With r²SCAN, we obtain for LaHgSn$_{2}$ in P4/mmm, #123 an E$_{form}$ of -0.5 eV per atom.